1. zinc-blende SiGe (F-43m), interstitial Co, an ordered alloy, charge +1, spin 1, about Td symmetry: r²SCAN on HSE06 geometries total spin-up minus spin-down population of the Co atoms 1.71 electrons, total spin-up minus spin-down population of the Ge atoms 0.00 electrons, total spin-up minus spin-down population of the Si atoms 0.29 electrons